{"formula": "amorphous SiO2 surface with an OH density of 4.1 nm⁻²", "case": "reaction O-H* + AlCl3 → O-AlCl2* + HCl (first ligand exchange), 1.45 nm² surface cell", "xc": "transition-state theory on ωB97M-V//r2SCAN+rVV10", "remark": "r2SCAN+rVV10 missed its lab check on barriers; a lower path may exist; one patch of a glass that a learned potential made; the products lie above the transition state", "log10 of the surface reaction rate constant in s⁻¹, starting from the adsorbed state, at 100 °C": 2.8, "log10 of the surface reaction rate constant in s⁻¹, starting from the adsorbed state, at 200 °C": 4.7, "log10 of the surface reaction rate constant in s⁻¹, starting from the adsorbed state, at 300 °C": 5.9, "log10 of the surface reaction rate constant in s⁻¹, starting from the adsorbed state, at 400 °C": 6.8}
{"formula": "otherwise H-passivated Si(001)-2×1 surface with non-rebonded SB steps", "case": "reaction Si2H5* + H* → SiH2* + SiH4(g) (elimination from an adsorbed fragment; the group's SiH3 leaves with the other site's H) at two neighbouring atoms of a step's edge (Si-Si2H5 and Si-H), 4.73 nm² surface cell", "xc": "transition-state theory on RPBE//r2SCAN+rVV10", "remark": "not checked against measurements", "log₁₀ of the first-order rate constant for barrier crossing at 400 °C, in s⁻¹": -6.0, "log₁₀ of the first-order rate constant for barrier crossing at 600 °C, in s⁻¹": -1.6, "log₁₀ of the first-order rate constant for barrier crossing at 800 °C, in s⁻¹": 1.2, "log₁₀ of the first-order rate constant for barrier crossing at 1000 °C, in s⁻¹": 3.1}
{"formula": "clean, fully strained Si0.5Ge0.5(001)-2×1, lattice-matched in plane to Si (strain −2.0%)", "case": "reaction Ge (adatom) + Si (top layer) → Ge (top layer) + Si (adatom) (an adatom's exchange into the top layer), 2.36 nm² surface cell", "xc": "transition-state theory on HSE06-D3(BJ)//r2SCAN+rVV10", "remark": "not checked against measurements; one random arrangement of the alloy", "log₁₀ of the first-order rate constant for barrier crossing at 400 °C, in s⁻¹": 3.5, "log₁₀ of the first-order rate constant for barrier crossing at 600 °C, in s⁻¹": 5.7, "log₁₀ of the first-order rate constant for barrier crossing at 800 °C, in s⁻¹": 7.1, "log₁₀ of the first-order rate constant for barrier crossing at 1000 °C, in s⁻¹": 8.0}